{"compound": "Sr2MgTeO6", "space_group": "I4/m", "method": "r2SCAN+U+rVV10", "heat of formation [eV atom⁻¹]": -2.7}
{"compound": "Rb2Ca6Si4O15", "space_group": "P2/c", "method": "r²SCAN", "heat of formation [eV atom⁻¹]": -3.1}
{"compound": "Ba2CaCu2HgO6 (Hg1212)", "method": "r²SCAN", "heat of formation [eV atom⁻¹]": -1.9}
{"compound": "P4O6", "space_group": "I-43m", "method": "r2SCAN+rVV10", "heat of formation [eV atom⁻¹]": -1.6, "lab value": "P4O6 (P21/m): formation enthalpy -1640.1 kJ/mol (298 K)"}
{"compound": "CaMn2F6", "space_group": "I4/mmm", "method": "r2SCAN+U", "heat of formation [eV atom⁻¹]": -3.4}
{"compound": "As2Te3", "space_group": "P21/m", "method": "HSE06+D3", "heat of formation [eV atom⁻¹]": 0.0, "lab value": "As2Te3 (C2/m): formation enthalpy -0.078056 eV/atom (298.15 K)"}
{"compound": "Lu2Ni2GaGe3", "space_group": "Amm2", "method": "GGA-PBEsol", "heat of formation [eV atom⁻¹]": -0.7}
{"compound": "Rb4ThO4", "space_group": "C2/m", "method": "r²SCAN", "heat of formation [eV atom⁻¹]": -2.2}
{"compound": "ScSnH", "space_group": "Cmcm", "method": "r²SCAN", "heat of formation [eV atom⁻¹]": -0.5}
{"compound": "Ga2TeSe4", "space_group": "I4/m", "method": "HSEsol", "heat of formation [eV atom⁻¹]": -0.5}
{"compound": "Cd2GeSiAs4", "space_group": "I-4", "method": "HSE", "heat of formation [eV atom⁻¹]": -0.2}
{"compound": "DyCuW2O8", "space_group": "P2/c", "method": "r²SCAN", "heat of formation [eV atom⁻¹]": -2.5}
{"compound": "NaCu4Sb2", "space_group": "C2/m", "system": "treated as non-magnetic", "method": "r²SCAN", "heat of formation [eV atom⁻¹]": -0.1}
{"compound": "Ti47AuIn16", "space_group": "Cm", "method": "r²SCAN", "heat of formation [eV atom⁻¹]": -0.2}
{"compound": "ScRu2Sn", "space_group": "Fm-3m", "method": "r2SCAN+rVV10", "heat of formation [eV atom⁻¹]": -0.6}
{"compound": "MgCd7Al8Sb8Te8", "space_group": "P1", "method": "HSEsol", "heat of formation [eV atom⁻¹]": -0.4}